{"formula": "Cs₂SiAsP", "sg": "Ima2", "xc": "mTASK", "hole mass (harmonic mean over directions) [m_e]": 0.981}
{"formula": "Cd₅Zn₃Na₂P₂As₄", "sg": "Fmm2", "xc": "DFT-r2SCAN", "hole mass (harmonic mean over directions) [m_e]": 0.245}
{"formula": "AuSr₂O₂I", "sg": "R3̄m", "xc": "MGGAC", "remark": "doubtful", "hole mass (harmonic mean over directions) [m_e]": 6.536}
{"formula": "ZnCdGeSe₄", "sg": "I4̄", "case": "(001) biaxial strain, ε = -3%", "xc": "PBEsol+D3", "remark": "doubtful", "hole mass (harmonic mean over directions) [m_e]": 0.758}
{"formula": "wolframite-type scandium tantalate", "sg": "P2/c", "case": "+2.4% [010] uniaxial strain", "xc": "SCAN", "remark": "doubtful", "hole mass (harmonic mean over directions) [m_e]": 1.816}
{"formula": "MgAg2GeS4", "sg": "I-42m", "xc": "DFT-PBEsol", "hole mass (harmonic mean over directions) [m_e]": 0.369}
{"formula": "RbLiCuAs", "sg": "P21/m", "case": "+2% biaxial strain in the (001) plane", "xc": "DFT-r2SCAN", "hole mass (harmonic mean over directions) [m_e]": 0.462, "energy relative to the unstrained cell [meV/atom]": 2.885, "mean in-plane stress, positive in tension [GPa]": 0.910}
{"formula": "C₅H₈Te₃", "sg": "C2/c", "xc": "r²SCAN+rVV10", "hole mass (harmonic mean over directions) [m_e]": 1.207}
{"formula": "ThCs₂Br₆", "sg": "Fm3̄m", "case": "in the Cs₂ThI₆ lattice", "xc": "HLE16", "remark": "doubtful", "hole mass (harmonic mean over directions) [m_e]": 4.522}
{"formula": "strontium molybdate", "sg": "I4₁/amd", "xc": "DFT-PBEsol", "remark": "doubtful: two programs disagree under PBEsol", "hole mass (harmonic mean over directions) [m_e]": 9.152}
{"formula": "CsCl-type quicklime", "xc": "AM05", "hole mass (harmonic mean over directions) [m_e]": 0.704}
{"formula": "LiCa2AgCl6", "sg": "R3", "xc": "DFT-PBEsol", "remark": "doubtful", "hole mass (harmonic mean over directions) [m_e]": 3.498}
{"formula": "sulfur", "sg": "P2₁/c", "xc": "vdW-DF", "hole mass (harmonic mean over directions) [m_e]": 1.692}
{"formula": "boron monoselenide", "sg": "R3̄m", "xc": "TASK", "hole mass (harmonic mean over directions) [m_e]": 0.633}
{"formula": "beta-beryllium oxide", "case": "(100) biaxial strain, ε = +3%", "xc": "WC", "hole mass (harmonic mean over directions) [m_e]": 1.268, "median energy of the optical transitions [eV]": 13.22, "energy relative to the unstrained cell [meV/atom]": 16.07, "mean in-plane stress, positive in tension [GPa]": 11.50}
{"formula": "C₈H₆BrN", "sg": "P1̄", "xc": "SOGGA11", "remark": "doubtful", "hole mass (harmonic mean over directions) [m_e]": 4.409}
{"formula": "VCu₂NaS₄", "sg": "P4̄2m", "case": "+2.4% axial strain along [110] at fixed cross-section", "xc": "DFT-HSE06", "remark": "doubtful", "hole mass (harmonic mean over directions) [m_e]": 0.782}
{"formula": "Zn₂Si₂P₃Sb", "sg": "C2", "case": "in the Zn₂Si₂P₃As lattice", "xc": "PBEsol+D3", "hole mass (harmonic mean over directions) [m_e]": 0.226}
{"formula": "NaBaLaBr6", "sg": "P3", "case": "+1% biaxial strain in the (0001) plane, other dimensions held", "xc": "TASK", "remark": "doubtful", "hole mass (harmonic mean over directions) [m_e]": 2.102}
{"formula": "MoSnNa₂N₄", "sg": "I4̄", "xc": "DFT-HSE06", "remark": "doubtful", "hole mass (harmonic mean over directions) [m_e]": 1.992}
{"formula": "ZnSr₂O₃", "sg": "P3̄m1", "xc": "WC", "remark": "doubtful", "hole mass (harmonic mean over directions) [m_e]": 1.290}
{"formula": "C₁₀H₈As₃O₆Ta", "sg": "C2", "xc": "HISS", "remark": "doubtful", "hole mass (harmonic mean over directions) [m_e]": 2.171}
{"formula": "ZnCd₂Mg₂Se₅", "sg": "R3m", "xc": "DFT-PBEsol", "remark": "doubtful: the gap is so narrow that the bands may be inverted", "hole mass (harmonic mean over directions) [m_e]": 0.590}
{"formula": "Zn₅MgSiO₈", "sg": "Immm", "xc": "r²SCAN+D3(BJ)", "hole mass (harmonic mean over directions) [m_e]": 0.881}